Computed values

[DFT-LDA] ScNbB2 [Pmc21], neutral Sc vacancy, 32-atom cell: electronic density of states near the Fermi level (within about 0.4 eV) = 0.557 states/eV per atom
[DFT (PBEsol)] Ba2NbSnO6 [P4/mmm], neutral O vacancy (next to 1 Nb and 1 Sn), 30-atom cell (remark: doubtful): electronic density of states near the Fermi level (within about 0.4 eV) = 0.232 states/eV per atom
[DFT (PBEsol)] La1 Li5 Si4 [No. 83] (remark: doubtful): electronic density of states near the Fermi level (within about 0.4 eV) = 0.364 states/eV per atom
[r2SCAN meta-GGA] Pt1 Sn4 [No. 68], substitutional palladium impurity at the platinum site, 16.7% Pd doping: electronic density of states near the Fermi level (within about 0.4 eV) = 0.335 states/eV per atom
[DFT (PBEsol)] Ag5 O6 Pb2 [No. 162], neutral oxygen vacancy, 26-atom supercell: electronic density of states near the Fermi level (within about 0.4 eV) = 0.187 states/eV per atom
[DFT (PBEsol)] Ag1 In1 Se2 [No. 129]: electronic density of states near the Fermi level (within about 0.4 eV) = 0.299 states/eV per atom
[DFT (PBE)] antiperovskite Sc3AlC [Pm-3m], neutral C vacancy, 40-atom cell: electronic density of states near the Fermi level (within about 0.4 eV) = 0.373 states/eV per atom
[DFT-LDA] C2 Ta1 Zr1 [No. 123], neutral tantalum vacancy, 32-atom supercell: electronic density of states near the Fermi level (within about 0.4 eV) = 0.246 states/eV per atom